Calculated properties

vdW-DF3-opt1 predicts that hexagonal hafnium zirconium titanium nitride HfZr2TiN4 in No. 187 has a density of states within about 0.4 eV of the Fermi energy of 0.297 states/eV per atom.